First-principles data

| formula | case | theory | remark | activation barrier in the forward direction [eV] | Ea,rev [eV] | reaction energy ΔEr (EFS − EIS) [eV] |
|---|---|---|---|---|---|---|
| an O vacancy near the interface of SiO2 on Si0.5Ge0.5(001) strained to Si | 0.9 Å into the Si0.5Ge0.5 from interface 1, total charge 0, reaction: Si-Si + HCl → Si-Cl + H-Si | HSE | one path at one site in one model; not checked against measurements | 0.64 | 1.95 | -1.31 |
| oxygen vacancy near the SiO2/Si(001) interface | 1.3 Å into the amorphous SiO2 from interface 1, total charge 0, reaction: Si-Si + HF → Si-F + H-Si | r²SCAN | one path at one site in one model; not checked against measurements | 1.45 | 2.95 | -1.50 |
| unsaturated bond on a Ga atom bonded to three As atoms, close to the interface of Al2O3 on In0.5Ga0.5As(110) | 1.2 Å into the In0.5Ga0.5As from interface 1, the upper (110) face of In0.5Ga0.5As against Al2O3, total charge -1, reaction: Ga-H + H in a bond of the channel → bare Ga + H2 | r²SCAN | one path at one site in one model; the bonds that change differ from those named; not checked against measurements | 0.83 | 0.89 | -0.07 |
| a Si dangling bond (backed by three Si) near the interface of HfSiO4 on Si(001) | 0.6 Å into the Si from interface 1, the upper (001) face of Si against HfSiO4, total charge 0, reaction: Si-H + HF → Si-F + H2 | r²SCAN+rVV10 | one path at one site in one model; not checked against measurements | 1.29 | 1.55 | -0.26 |